Calculated properties

* KNaSmTaO5 (space group P4/nmm): r2SCAN isochoric specific heat capacity (298 K) 0.383 J/g·K
* AgCuCs4As2 (space group C2/m): r²SCAN+rVV10 isochoric specific heat capacity (298 K) 0.229 J/g·K
* PtP2O6F2 (space group P-3): r²SCAN+rVV10 isochoric specific heat capacity (298 K) 0.449 J/g·K
* RhAs2 (space group P21/c): r2SCAN isochoric specific heat capacity (298 K) 0.272 J/g·K
* PdBaTeO6 (space group P312): r2SCAN isochoric specific heat capacity (298 K) 0.357 J/g·K
* Sc2CaS4 (space group Pnma): r2SCAN isochoric specific heat capacity (298 K) 0.613 J/g·K
* Ba2Se3S (space group P1): r²SCAN+rVV10 isochoric specific heat capacity (298 K) 0.265 J/g·K
* CaMg2TeO6 (space group R3): r2SCAN isochoric specific heat capacity (298 K) 0.590 J/g·K
* magnesium sulphide (MgS) (space group P63mc): r2SCAN isochoric specific heat capacity (298 K) 0.773 J/g·K
* Fr3Fe2Cl9 (space group P63/mmc): r²SCAN+U+rVV10 isochoric specific heat capacity (298 K) 0.302 J/g·K
* W2ZnCuO8 (space group P1): r2SCAN isochoric specific heat capacity (298 K) 0.356 J/g·K
* ZrMnS3 (space group P21/m): r2SCAN isochoric specific heat capacity (298 K) 0.467 J/g·K